Crystal & Case & Method & Remark & Result \\
\hline
amorphous HfO$_2$ on an amorphous InGa$_3$Zn$_2$O$_8$ substrate & O atom (bonded to 1 Ga at 1.85 Å, 1 Zn at 2.04 Å and 1 In at 2.05 Å; 2.5 Å from the defect's centre; 2.7 Å into the amorphous InGa3Zn2O8 from the interface) at an O vacancy (charge +2; 4.1 Å into the amorphous InGa3Zn2O8 from the interface) in a stack & HSE06 ΔSCF & atoms' shifts narrowly missed their lab check; one small model of the interface; includes a wider rearrangement of the stack; atoms move off their sites & O 1s binding energy shift relative to the average inside the defect-free amorphous InGa$_3$Zn$_2$O$_8$ 0.59 eV \\
formation of Si(OH)$_2$(CH$_3$)(NH$_2$) and SiH$_3$(OH) from Si(OH)$_2$(CH$_3$)(OSiH$_3$) and NH$_3$ in aqueous solution & undissociated molecules at 1 mol/L in pure water, no explicit solvent & PBE0-D3(BJ)/SMD//B3LYP-D4 & checked against only a few measurements & reaction Gibbs energy Δ$_r$G at 25 °C 52.2 kJ/mol \\
S substituting for Ti at the coincidence interface of C54 TiSi2(001) with Ru(0001) & most stable site, one solute atom per 0.79 nm², matched at 1:3 surface cells, rotated by 29.9°, Ru strained by 2% and 1.4%, with a the shortest axis and c the longest & DFT (r2SCAN) & an idealized interface, with no sites tried inside the Ru & smallest S-Ru spacing around the S solute 2.23 Å; smallest S-Si spacing around the S solute 2.84 Å; net atomic charge of the S solute (Bader) -0.52 e; Voronoi volume V$_V$ of solute S 14.3 Å3 \\
Ru (0001), bare & tricarbonyl(trimethylenemethane)ruthenium adsorbed on a full inhibitor layer of trichloro(propyl)silane (bound by Si(nPr)Cl3 → SiC3H7Cl* + 2 Cl*; 1.3 per nm²), less one molecule per cell,, 1.57 nm² cell, gas at 10 Pa & transition-state theory on rev-vdW-DF2//r²SCAN+rVV10 & not checked against measurements; with estimated vibrations & log10 of the fractional coverage of physisorbed or chemisorbed intact molecules in equilibrium with the gas at 250 °C, not counting reactions 0.0 \\